| Crystal | Space group | Case | Method | Remark | Result | lab value |
|---|---|---|---|---|---|---|
| ordered Mg0.5Zn0.5Se | Pna2_1 | zinc-on-selenium antisite, site at 0.07 0.62 0.37, multiplicity 4, Wyckoff letter a | r²SCAN+rVV10 with HSE06 band edges | further charges may be stable | ε(+/2+) − Ev 1.44 eV; Ec − ε(+/2+) 1.69 eV; ε(0/+) − Ev 1.89 eV; Ec − ε(0/+) 1.24 eV; ε(-/0) − Ev 2.65 eV; Ec − ε(-/0) 0.47 eV | - |
| LaPd2In(0001) surface | P6_3/mmc | top layer half a plane of Pd, then La | r2SCAN | - | electron work function 3.3 eV | - |
| MgCoBO4 | Pnma | cobalt-on-magnesium antisite | r²SCAN with HSE06 band edges | - | number of unpaired electrons (q = +1) 0.00; number of unpaired electrons (q = 0) 3 | - |
| Ca5(BO3)3F | Cm | substitutional sulfur on the fluorine site | r²SCAN with HSE06 band edges | - | ε(0/+) − Ev 1.53 eV; Ec − ε(0/+) 4.51 eV; ε(-/0) − Ev 1.72 eV; Ec − ε(-/0) 4.32 eV | - |
| ZnSn2O5 | Cmcm | substitutional antimony on the tin site | DD-RSH-CAM | - | ε(0/+) − Ev 4.27 eV; Ec − ε(0/+) 0.02 eV | - |
| lead fluoride sulfate (Pb2(SO4)F2) | C2/c | (001) facet, top layer Pb, then O | r2SCAN | - | surface energy σ 0.3 J/m^2 | - |
| ordered Hf0.5Zr0.5O2 | Pc | vacancy-silicon pair (v_Hf–Si_Hf), alloy in an ordered configuration | r2SCAN | the host may rearrange around Si_Hf–v_Hf(-1) | metastable ε(2-/-) − Ev 1.06 eV | - |
| LuFe2Si2(101) surface | I4/mmm | top layer Lu, then Fe | r2SCAN | - | electron work function 2.8 eV | - |
| cubic zinc sulfide | - | vacancy-aluminum pair (v_S–Al_Zn) | HSE06 | - | total magnetisation (charge state +3) 0 Bohr magnetons; total magnetisation (charge state +1) 0 Bohr magnetons; total magnetisation (charge state -1) 0 Bohr magnetons | - |
| Mo3RhB3 | Cmcm | neutral missing boron atom, 8f site at (0, 0.41, 0.61), B-rich conditions | r2SCAN | - | unrelaxed formation energy E_f 1.70 eV; net moment change 0.0 Bohr magnetons | - |
| Hg2BeTe3 | Cmc2_1 | substitutional gadolinium on the mercury site | HSE06 | 4f levels left out | ε(0/+) − Ev 1.22 eV; Ec − ε(0/+) 0.00 eV | - |
| cubic zinc indium sulfide | - | sulfur-on-indium antisite, growth conditions giving the lowest defect formation energy | r²SCAN with HSE06 band edges | - | charge-state +1 formation energy (EF at the VB maximum) 1.16 eV; charge-state 0 formation energy (EF at the VB maximum) 2.28 eV; charge-state -1 formation energy (EF at the VB maximum) 4.07 eV | - |
| AgNi(CO3)2(11-1) surface | C2/c | top layer O, then O and Ag, from the bulk band edges | HSE06 | - | electron affinity 6.2 eV | - |
| CaPdP2O7 | Imma | palladium-on-calcium antisite, growth conditions giving the lowest defect formation energy | r²SCAN with HSE06 band edges | further charges may be stable | formation energy (EF = Eg/2) 0.45 eV | - |
| skutterudite IrP3 | Im-3 | (310) surface, ending in P (out of 3 P) over 2 Ir | r2SCAN | - | electron work function 5.0 eV | - |
| 3C-silicon carbide | F-43m | substitutional aluminum on the carbon site | r²SCAN with HSE06 band edges | further charges may be stable | ε(0/+) − Ev 1.49 eV; Ec − ε(0/+) 0.74 eV; ε(-/0) − Ev 1.97 eV; Ec − ε(-/0) 0.26 eV | SiC (3C, F-43m): defect level above the valence band 270 meV (for Al, acceptor, shallowest site), defect level above the valence band 250 meV (for Al, acceptor, approximate value) |